Formula & System & Theory & Remark & Result \\
\hline
gaseous FeOCl & name: chlorooxoiron & ωB97M-V//ωB97X-D3(BJ) & not checked against measurements; the double hybrid and the other functionals disagree; a ground state's spin is unsure & IP_ad 10.50 eV \\
gaseous (CH3)2CNH2 & - & ωB97M-V//ωB97X-D3(BJ) & not checked against measurements & IP_ad 5.21 eV \\
gaseous AlCl2(NH2) & name: amidodichloroaluminium & B2GP-PLYP-D3(BJ)//ωB97X-D3(BJ) & not checked against measurements & IP_ad 9.87 eV; EA_ad 0.58 eV; anion vertical electron detachment energy (VEDE) 1.97 eV \\
gaseous IrF3Cl & name: chlorotrifluoroiridium & PBE0-D3(BJ)//ωB97X-D3(BJ) & not checked against measurements; a ground state's spin is unsure & IP_ad 11.41 eV \\
gaseous MnMe2 & name: dimethylmanganese & PBE0-D3(BJ)//ωB97X-D3(BJ) & not checked against measurements & IP_ad 7.58 eV; vertical electron affinity EA_v 0.41 eV; EA_ad 0.46 eV; anion vertical electron detachment energy (VEDE) 0.42 eV \\
gaseous AlCl3(AsH3) & name: (arsine)trichloroaluminium & B2GP-PLYP-D3(BJ)//ωB97X-D3(BJ) & not checked against measurements; DFT may falsely share the charge between the ion's pieces & adiabatic IE to a weakly bound cationic complex of fragments 9.76 eV \\
gaseous SnCl(NMe2)2 & name: chlorobis(dimethylamido)tin & PBE0-D3(BJ)//ωB97X-D3(BJ) & not checked against measurements; a ground state's spin is unsure & IP_ad 7.03 eV \\
gaseous TiCl & name: titanium monochloride & r2SCAN-D4//ωB97X-D3(BJ) & not checked against measurements & IP_ad 7.18 eV; vertical electron affinity EA_v 0.86 eV; EA_ad 0.88 eV; anion vertical electron detachment energy (VEDE) 0.96 eV \\
gaseous TiCl3(OtBu) & name: (tert-butoxo)trichlorotitanium & r2SCAN-D4//ωB97X-D3(BJ) & not checked against measurements; the ion is at best metastable & IP_ad 9.69 eV \\
gaseous CoMe2 & name: dimethylcobalt & CCSD(T)//ωB97X-D3(BJ) & not checked against measurements & IP_ad 7.66 eV; EA_ad 1.47 eV; anion vertical electron detachment energy (VEDE) 1.32 eV \\
gaseous SbCl(OEt) & name: chloro(ethoxo)antimony & ωB97M-V//ωB97X-D3(BJ) & not checked against measurements & IP_ad 7.53 eV \\
gaseous RuI2(CO) & name: carbonyldiiodoruthenium & B2GP-PLYP-D3(BJ)//ωB97X-D3(BJ) & not checked against measurements; a ground state's spin is unsure & IP_ad 8.23 eV \\
gaseous FeCpMe(CO) & name: carbonyl(cyclopentadienyl)(methyl)iron & PBE0-D3(BJ)//ωB97X-D3(BJ) & not checked against measurements; a ground state's spin is unsure & IP_ad 7.07 eV \\
gaseous CHFBrI & name: bromofluoroiodomethane & PBE0-D3(BJ)//ωB97X-D3(BJ) & not checked against measurements & adiabatic IP (cation undergoes rearrangement) 9.52 eV; vertical electron affinity EA_v 0.17 eV; adiabatic electron affinity EA_ad (anion fragments into a weakly bound complex) 1.39 eV; vertical detachment energy of the anion (weakly bound fragments) 3.35 eV \\
gaseous SnCl4(PH3) & name: tetrachloro(phosphine)tin & r2SCAN-D4//ωB97X-D3(BJ) & not checked against measurements; DFT may falsely share the charge between the ion's pieces & adiabatic IE to a weakly bound cationic complex of fragments 9.04 eV \\
gaseous LaI3 & name: lanthanum triiodide & ωB97M-V//ωB97X-D3(BJ) & not checked against measurements & adiabatic IP (cation undergoes rearrangement) 8.69 eV; EA_ad 1.84 eV \\